Simulation summary

With optB88-vdW//rev-vdW-DF2, we obtain for the dmbd (2,3-dimethylbutadiene) H-loss step Ru(dmbd)(CO)₃* → Ru(CH₃C(CH₂)C(CH₂)CH₂)(CO)₃* + H* on Ru(101̄5) precovered with 5.9 NH per nm² (1.69 nm² cell, dmbd: 2,3-dimethylbutadiene) (remark: the same calculation in rev-vdW-DF2 missed its lab check on clean surfaces' barriers; the barrier may be far too high, as the path may not begin at the reactant's lowest pose; the layer rearranges into a higher form than its reference, and a lower one may exist; the search may have missed a lower arrangement of the layer; the clean surface was searched harder than the layer; further bonds break past the saddle) a ΔΔE_TS (covered − clean, each vs. gas phase) of 1.55 eV.
Calculations on the reaction Rh(C2H4)2(acac)* → Rh(C2H4)2* + acac* on Rh(111) precovered with 15.9 Zn per nm² (1.57 nm² cell, acac: acetylacetonate) with r²SCAN+rVV10//rev-vdW-DF2 (remark: the same calculation in rev-vdW-DF2 missed its lab check on clean surfaces' barriers; DFT didn't follow the whole path; the slab's lower magnetic state isn't used; it binds differently on the clean surface) yield a ΔΔE_TS (covered − clean, each vs. gas phase) of 1.98 eV.
Calculations on H₂* + Cl* → HCl* + H* at the (111) facet of NiSi terminated by both Ni and Si, with 6.9 Cl per nm² already preadsorbed (1.16 nm² cell) with rev-vdW-DF2 (remark: this method missed its lab check on clean surfaces' barriers) yield a ΔΔE_TS (covered − clean, each vs. gas phase) of 0.55 eV.
With rev-vdW-DF2, we obtain for CH₃CH₂I* → C₂H₅* + I* on Ir(111) already carrying 7.8 × 10¹⁴ CO/cm² (1.03 nm² cell) (remark: this method missed its lab check on clean surfaces' barriers; the barrier may be too high, as the path starts above the reactants' lowest state; the layer rearranges into a higher form than its reference, and a lower one may exist; further bonds break past the saddle) a ΔΔE_TS (covered − clean, each vs. gas phase) of 0.97 eV.
With optB88-vdW//rev-vdW-DF2, we obtain for the ALD surface step N₂H₄* + Cl* → NH₂NH* + HCl* on Mo(321) with 7.2 nm⁻² of preadsorbed Cl (1.11 nm² cell) (remark: the same calculation in rev-vdW-DF2 missed its lab check on clean surfaces' barriers; the barrier may be too high, as the path starts above the reactants' lowest state; it binds differently on the clean surface; the clean surface's value is doubtful) a ΔΔE_TS (covered − clean, each vs. gas phase) of 0.59 eV.
With optB88-vdW//rev-vdW-DF2, we obtain for the reaction Cu(P(CH3)3)(acac)* → Cu(CH3C(O)CHC(CH2)O)(P(CH3)3)* + H* on Al-terminated θ-CuAl2(001) precovered with 15.9 Al per nm² (1.83 nm² cell, acac: acetylacetonate) (remark: the same calculation in rev-vdW-DF2 missed its lab check on clean surfaces' barriers; the surface itself rearranges; the clean surface was searched harder than the layer; it binds differently on the clean surface) a ΔΔE_TS (covered − clean, each vs. gas phase) of 0.39 eV.
With r²SCAN+rVV10//rev-vdW-DF2, we obtain for Co(CH₂CHCH₂)(CO)₃* → Co(CH₂CHCH₂)(CO)₂* + CO* on the (100) face of CoSi, Co/Si-terminated, with 5.1 CH₃ nm⁻² preadsorbed (1.56 nm² cell) (remark: the same calculation in rev-vdW-DF2 missed its lab check on clean surfaces' barriers; the slab's lower magnetic state isn't used; the clean surface's value is doubtful) a ΔΔE_TS (covered − clean, each vs. gas phase) of 1.28 eV.
Calculations on the reaction CH2CHCH* → C2H2* + CH2* on Si-terminated NiSi2(111) precovered with 15.6 Si per nm² (1.15 nm² cell) with r²SCAN+rVV10//rev-vdW-DF2 (remark: the same calculation in rev-vdW-DF2 missed its lab check on clean surfaces' barriers; the barrier may be too high, as the path starts above the reactants' lowest state; the surface itself rearranges) yield a ΔΔE_TS (covered − clean, each vs. gas phase) of 0.03 eV.